Simulation summary

formula & symmetry & case & functional & remark & calculated band gap E_g [eV] & experiment \\
\hline
MnPt2Al intermetallic & Cmmm & - & DFT-HSE06 & not the ground state & 0.00 & - \\
Ti3Se2Te4 & P-3m1 & on the lattice of Zr3Se2Te4 & HSE06+D3(BJ) & - & 0.00 & - \\
Ti5Al2C3 MAX phase & - & -2% (11-20) biaxial strain & r2SCAN+rVV10 & - & 0.00 & - \\
C26H12Cl4GaSe14 & P21/m & on the lattice of C26H12Cl4GaS14 & TM & - & 0.00 & - \\
barium strontium titanium oxide (Ba5SrTi4O14) & Amm2 & at 3 gigapascals & r2SCAN-L & - & 2.07 & - \\
FeZn2Ag intermetallic & P4/mmm & - & PBEsol+DMFT & - & 0.00 & - \\
K2NiF4-type Ca2GeO4 & I4/mmm & - & DFT-PBEsol & - & 3.25 & - \\
AuAlTe2 & I-42d & - & DFT (LDA) & - & 0.37 & - \\
Cd4SSe2Te & P4/mmm & at 3 GPa & DFT (LDA) & - & 0.00 & - \\
Fe4Si3Ge5 & C2 & - & HISS & - & 0.92 & - \\
lanthanum thallium sulfide (LaTlS2) & R-3m & - & DSH & - & 2.92 & - \\
KRbCd2Ir2Cl12 & C2 & - & DFT-PBEsol & - & 2.20 & - \\
ZrPtSi & P-62m & - & DFT-HSE06 & - & 0.00 & - \\
KTaO3 & Pnma & at 3 GPa & PBEsol0 & - & 4.10 & KTaO3 (perovskite, Pm-3m) at ambient pressure: band gap 3.6 eV \\
C8H6N2O2Se4 & P-1 & - & DFT (LDA) & - & 0.62 & - \\
AgC4As3 & Ima2 & - & r2SCAN+rVV10 & - & 0.00 & - \\